Simulation summary

HSE06-D3(BJ)//r2SCAN+rVV10 with a ωB97M-V cluster correction predicts that the etch step (*Si)(*SiH)2SiH + NH3(g) → (*SiH)2SiH(NH2) + *SiH (NH3 breaking the Si-Si back bond) on (110)-oriented silicon in which every top surface atom carries one H atom (1.25 nm² cell) (remark: not checked against measurements) has an adsorption energy before reaction (negative if bound) of -0.15 eV and a reaction energy (from the separated reactants to the product) of 0.16 eV.
r2SCAN+rVV10 predicts that the reaction O-H* + SiH(NMe2)3 → O-Si(NMe2)3* + H2 (first ligand exchange) on amorphous SiO2 with 4.1 OH per nm² (1.45 nm² cell) (remark: not checked against measurements; one patch of a glass that a learned potential made) has an adsorption energy before reaction (negative if bound) of -1.29 eV, a reaction energy (from the separated reactants to the separated products) of -1.87 eV, a reaction energy (from the separated reactants to the separated products, at the best site found) of -2.14 eV and a reaction energy (from the separated reactants to the adsorbed products, before desorption) of -1.74 eV.